Simulation summary

According to r2SCAN on r2SCAN+rVV10 geometries, a surface Mo atom (bonded to O and 10 Mo, and to O of the adsorbate; 1.1 Å below the adsorbate-free surface's top heavy atom) beside intact adsorbed MeSO3H on Mo(110)-(2×1) with 0.5 ML of O in threefold hollow sites (coverage = 0.89/nm2) (remark: at best metastable, as a reacted form is lower) has a ground-state Bader charge of Mo of 0.54 e and a net Bader charge of the core-ionized molybdenum atom, core-hole charge included of 0.11 e.